DFT results

With r2SCAN on r2SCAN+rVV10 geometries, we obtain for one H2 molecule in FSG dielectric (SiOF) with [F] = 7 at.% (Si36F8O68) (in a ring of 8 Si and 8 O atoms at the bottleneck of a single cell, with a closest contact of 2.09 Å (H–F), centered 1.83 Å from the nearest atom in the unperturbed amorphous structure) (remark: not checked against measurements; the glass is a bond-switching model) an activation energy for permeation, from the gas phase to the top of the easiest path through the glass of 0.47 eV and a migration barrier from the lowest-energy site to the highest saddle point on the most favorable path through the glass of 0.52 eV.
With rev-vdW-DF2 on r2SCAN+rVV10 geometries, we obtain for one H2O molecule in methyl-terminated OSG (SiCOH) with Me/Si ≈ 0.67 (Si27C18O45H54 cell) (single-cell bottleneck, ring: 7 Si + 7 O, centre to nearest atom of unperturbed glass: 2.22 Å, shortest contact: H–H 1.95 Å) (remark: not checked against measurements; the glass is a bond-switching model; a lower path may be missing) an activation energy for permeation, from the gas phase to the top of the easiest path through the glass of 0.20 eV and a migration barrier from the lowest-energy site to the highest saddle point on the most favorable path through the glass of 0.64 eV.
With PBE0-D3(BJ) on r2SCAN+rVV10 geometries, we obtain for one Ar atom in SiO2 in the amorphous state (single-cell bottleneck in a ring containing 7 silicon and 7 oxygen atoms, center-to-nearest-atom distance 2.2 Å in the pristine glass, closest approach 2.57 Å between Ar and O) (remark: not checked against measurements; a learned potential made the glass) an activation energy for permeation, from the gas phase to the top of the easiest path through the glass of 1.23 eV and a migration barrier from the lowest-energy site to the highest saddle point on the most favorable path through the glass of 1.39 eV.
Calculations on one Kr atom in SiOCN (amorphous, 11 at% H, model formula Si40O40N18C10H14) (passing through a ring of 7 Si, 2 N and 5 O at one periodic cell's bottleneck, centred 1.83 Å from the nearest atom of the undisturbed structure, closest contact 2.57 Å between Kr of the gas and O of the glass) with r2SCAN+rVV10 (remark: not checked against measurements; the glass is a bond-switching model) yield an activation energy for permeation, from the gas phase to the top of the easiest path through the glass of 3.44 eV, a migration barrier from the lowest-energy site to the highest saddle point on the most favorable path through the glass of 3.79 eV and a ZPE correction to the activation energy of permeation of 0.02 eV.
With PBE0-D3(BJ) on r2SCAN+rVV10 geometries, we obtain for one triplet O2 molecule in hydrogen-free a-SiOC containing 9 at.% carbon (Si42C10O64 cell) (one cell's permeation bottleneck, inside a 10 Si/1 C/9 O ring, center 2.35 Å from the nearest original glass atom position, tightest contact 2.49 Å from O to O) (remark: not checked against measurements; the glass is a bond-switching model; the search can miss sites where the gas takes an electron or reacts) an activation energy for permeation, from the gas phase to the top of the easiest path through the glass of 0.43 eV and a migration barrier from the lowest-energy site to the highest saddle point on the most favorable path through the glass of 0.67 eV.
With r2SCAN on r2SCAN+rVV10 geometries, we obtain for one HF molecule in a-BN with sp² hybridization (remark: not checked against measurements; the glass is a bond-switching model; for the intact gas, which may also react with the glass; may be too low, as a cell with no path isn't counted; in some cells the gas reacts beyond the saddle) a median permeation barrier over 2 cells (highest point on the lowest-barrier path through the glass, relative to the free gas) of 1.35 eV and an activation energy for diffusion, from the most stable site to the top of the easiest path through the glass (median of 2 cells) of 1.81 eV.
With r2SCAN+rVV10, we obtain for one triplet O2 molecule in hydrogenated amorphous silicon-carbon alloy (a-SiC:H) with 42 at.% H (model composition Si40C44H60) (closest guest–host pair O···H at 1.99 Å, in one cell's bottleneck centred 1.66 Å from the nearest atom of the glass without the guest) (remark: not checked against measurements; the glass is a bond-switching model; the search can miss sites where the gas takes an electron or reacts) an activation energy for permeation, from the gas phase to the top of the easiest path through the glass of 0.80 eV, a migration barrier from the lowest-energy site to the highest saddle point on the most favorable path through the glass of 0.94 eV and a ZPE correction to the activation energy of permeation of 0.04 eV.
Calculations on one N2 molecule in amorphous hydrogenated silicon nitride (SiN:H) with 20 atomic percent hydrogen (simulation cell Si44N62H26) (one supercell's bottleneck, ring window of 7 Si + 7 N atoms, centered 1.82 Å from the nearest atom of the guest-free host, minimum contact distance d(N–H) = 2.21 Å) with r2SCAN+rVV10 (remark: not checked against measurements; the glass is a bond-switching model; for the intact gas, which may also react with the glass) yield an activation energy for permeation, from the gas phase to the top of the easiest path through the glass of 2.88 eV, a migration barrier from the lowest-energy site to the highest saddle point on the most favorable path through the glass of 2.45 eV and a ZPE correction to the activation energy of permeation of 0.07 eV.